Computed values

Al4GaP4Sb [Cm, No. 8] was studied in DFT (PBEsol) (remark: doubtful: it includes the strain energy of another functional's geometry), where its alloy formation enthalpy from the Imm2 parent compounds Ga5P4Sb and Al5P4Sb equals 9.633 meV/atom.